First-principles data

## Br6GeK2 (I4/m)
r²SCAN results
calculated band gap: 1.34 eV